Pd4Be3 in P4/mmm / PBEsol / room-temperature resistivity: 5.1 micro-ohm cm
CaGeP2S6 in Pc / r2SCAN+rVV10 (remark: without LO-TO splitting) / highest optical phonon frequency at Γ: 627 cm-1
YRh5 in P6/mmm / r2SCAN / calculated density: 10.02 g cm⁻³ / D(E_F): 1.22 per eV per atom
Bi4I3Br in Cmc21 / r2SCAN+rVV10 / calculated density: 6.92 g cm⁻³ / energy above the convex hull of competing phases: 14 meV atom⁻¹ / energy of cohesion: 2.38 eV per atom
NaInGe2O6 pyroxene / r2SCAN / bulk elastic modulus: 86 GPa
Li3CuGeS4 in P-42m / rev-vdW-DF2 / cell volume per atom: 17.7 A^3/atom
zinc-blende beryllium sulfide / r2SCAN / electron effective mass m*: 0.37 m₀
Cd(NO3)Br in P21 / at 0 K, r2SCAN+rVV10 / maximum r_ij^S: 5.79 pm/V / maximum clamped electro-optic figure of merit n³r: 37.7 pm/V / best-direction ratio of clamped n³r to the dielectric constant along the field: 3.86 pm/V
CuZnGeSi2As5 in Cm / HSE06 / magnetic moment: 0.00 μB per atom
CaB2S4 in R-3 / HSE06 / magnetic moment: 0.00 μB per atom
CaAuSb in P63/mmc / r2SCAN+rVV10 / magnetic moment: 0.00 μB per atom
Na2BaUOS4 in Immm / r2SCAN / E_form: -1.96 eV per atom
Zn2AlSbSe2 in Imm2 / r2SCAN / electron effective mass m*: 0.14 m₀
SrYbIn4 in P-6m2 / r2SCAN / cell volume per atom: 28.0 A^3/atom
Sr3SnS4 in R3m / HSE06 / computed bandgap energy: 1.61 eV
LuRh2Sn in I4/mmm / phonons alone in PBEsol, at 300 K / electron MFP at 300 K: 13.4 nm
BiSbO3 in F-43m / r2SCAN+rVV10 / E_form: -1.36 eV per atom
Ba2Y6Mg7 in I4/mmm / r2SCAN / calculated density: 3.45 g cm⁻³ / energy of cohesion: 2.80 eV per atom / D(E_F): 0.849 per eV per atom
PbLaAlS4 in P21 / r2SCAN / E_form: -1.54 eV per atom
AcGaO3 in Imma / HSE06 / magnetic moment: 0.00 μB per atom
PrPd6In6 in P6/mmm / r2SCAN+rVV10, from the Fermi surface / directionally averaged Drude plasma energy: 3.41 eV
YbTiN2 in R-3m / PBEsol, quasi-harmonic to first order / α_L (directional mean, 300 K, PBEsol): 10.1 ppm/°C / average linear thermal expansion coefficient from 300 to 1000 K calculated with PBEsol: 11.7 ppm/°C / mode-averaged Grüneisen parameter at 300 K calculated with the PBEsol functional: 2.18
Tl2ZnGeTe4 in I-42m / r2SCAN+rVV10 / magnetic moment: 0.00 μB per atom
Hg2Br in C2/m / r2SCAN+D4 / cell volume per atom: 32.8 A^3/atom